First-principles data

At the r2SCAN+rVV10 level, 6L MoS2 (AbA/BcB/CaC/AbA/BcB/CaC) (stacking listed bottom to top, anions in uppercase) (remark: not checked against measurements) shows a share of the conduction band minimum on layer 5 from the bottom of 0.00 % and a share of the conduction band minimum on layer 6 from the bottom of 0.00 %.